DFT results

NbRu5 (P-62m); HSE06; heat of formation -0.1 eV per atom
Nb3As (Pm-3n, no. 223); HSE06; heat of formation -0.5 eV per atom
Pb4Hg2Se3Te3 (Cm, no. 8); SOGGA; heat of formation -0.3 eV per atom
Mg2Pb2SeTe3 (P-4m2, no. 115); AM05 (remark: doubtful: it includes the strain energy of another functional's geometry); heat of formation -0.5 eV per atom
K2YBiTe4 (P2/m, no. 10); PET-OMat-S (machine-learned potential); heat of formation -1.0 eV per atom
SrZrO3 (R-3c, no. 167); LDA (remark: doubtful: it includes the strain energy of another functional's geometry); heat of formation -3.7 eV per atom [lab value: SrZrO3 (Pnma): formation enthalpy -422.6 kcal/mol (298 K)]
MoCoPt2 (Cmcm); PBEsol; heat of formation -0.2 eV per atom
Hf2Ti2CN3 (P3m1); SevenNet-l3i5 (machine-learned potential); heat of formation -1.4 eV per atom
PbGaAlSe4 (P4/nbm, no. 125); MS0; heat of formation -0.7 eV per atom
TaW3Ru2 (Cmmm); r2SCAN; heat of formation 0.1 eV per atom
Pb4CdTe5 (I4/mmm); PBEsol; heat of formation -0.3 eV per atom
GaAl3AsSb3 (Amm2); PET-OMAD-S (machine-learned potential); heat of formation -0.2 eV per atom